Computed values

| formula | space group | case | method | remark | formation energy from the elements [eV per atom] | lab value |
|---|---|---|---|---|---|---|
| Al2B2PN3 | P-6m2 | - | r²SCAN | doubtful: it includes the strain energy of another functional's geometry | 0.92 | - |
| tetragonal CuSnO2 | P4mm, #99 | isolated sheet, 1 ML | DFT-LDA | doubtful: it includes the strain energy of another functional's geometry | -0.95 | - |
| alpha-germanium selenide | - | isolated sheet, 1 ML | MACE-MPA-0 (machine-learned potential) | doubtful: it includes the strain energy of another functional's geometry | -0.21 | - |
| monoclinic Ag2CuNiAu4Sn4 | C2/m, #12 | - | DFT-LDA | doubtful: it includes the strain energy of another functional's geometry | -0.05 | - |
| orthorhombic Mg6SiGe2 | Immm, #71 | - | GGA-PBEsol | doubtful: it includes the strain energy of another functional's geometry | -0.24 | - |
| tetragonal Cs2PbSnI6 | P4/mmm, #123 | - | r²SCAN | doubtful: it includes the strain energy of another functional's geometry | -1.26 | - |
| rhombohedral BiSbSe3 | R3m, #160 | isolated sheet, 1 ML | MACE-MPA-0 (machine-learned potential) | doubtful: it includes the strain energy of another functional's geometry | -0.34 | - |
| galena (PbS) | Fm-3m | - | PET-OMAD-S (machine-learned potential) | - | -0.55 | formation enthalpy = -100.4 kJ/mol (298 K) |
| cubic lead fluoride (PbF2) | Fm-3m, #225 | - | DFT-LDA | doubtful: it includes the strain energy of another functional's geometry | -2.48 | formation enthalpy = -161.6 kcal/mol (β, 298 K) |
| triclinic SnPbSi4Ge6 | P1, #1 | - | PET-OMat-S (machine-learned potential) | - | 0.11 | - |
| orthorhombic HfIr3Co2RhAs4 | Amm2, #38 | - | r²SCAN | doubtful: it includes the strain energy of another functional's geometry | -0.29 | - |
| hexagonal FeRu3 | P6_3/mmc, #194 | - | DFT-LDA | doubtful: it includes the strain energy of another functional's geometry | -0.01 | - |
| rock-salt NbC | Fm-3m | - | r²SCAN | doubtful: it includes the strain energy of another functional's geometry | -0.70 | formation enthalpy = -140.6 kJ/mol (fcc, 298 K) |
| orthorhombic nickel monosilicide (NiSi) | Pmmn, #59 | - | GGA-PBEsol | - | -0.55 | NiSi (Pnma): formation enthalpy = -20.6 kcal/mol, or -0.447 eV/atom (298 K) |
| orthorhombic Ni4Pt2Si3 | Amm2, #38 | - | GGA-PBE | - | -0.57 | - |
| rhombohedral Mo2CrN3 | R32, #155 | - | GGA-PBE | doubtful: it includes the strain energy of another functional's geometry | -0.41 | - |